Computed values

Formula & Symmetry & Case & Functional & Remark & Surface energy σ [J m⁻²] \\
\hline
trigonal Zr$_8$In$_4$CN$_3$(10-10) & P-3m1 & - & DFT-r2SCAN & - & 1.54 \\
monoclinic LaY$_3$Sc$_4$O$_{12}$(001) & Pm & - & DFT-r2SCAN & - & 1.38 \\
Mg5ZnN4 & Pmmn & (031) surface & DFT-r2SCAN & may be polar & 1.21 \\
trigonal GdAl$_2$Ge$_2$(10-13) & P-3m1 & - & DFT-r2SCAN & - & 0.78 \\
cubic MgZr$_3$N(100) & Pm-3m & - & DFT-r2SCAN & - & 1.63 \\
sigma-phase Nb$_2$Al(221) & - & - & DFT-r2SCAN & - & 2.39 \\
hexagonal Ho$_5$Si$_3$C(10-12) & P6$_3$/mcm & - & DFT-r2SCAN & - & 1.16 \\
Nb$_2$CAs MAX phase(0001) & - & - & DFT-r2SCAN & - & 1.79 \\
monoclinic Pd$_5$Bi$_2$(101) & C2/m & - & DFT-r2SCAN & - & 0.90 \\
monoclinic Lu$_8$Y$_7$MnO$_{24}$(100) & C2/m & - & DFT-r2SCAN & - & 1.13 \\
SmNi2Sn2 & P4/nmm & (113) surface, no spin & DFT-r2SCAN & - & 1.27 \\
triclinic AgCd$_{15}$Be$_8$O$_{24}$(11-1) & P1 & - & DFT-r2SCAN & - & 0.96 \\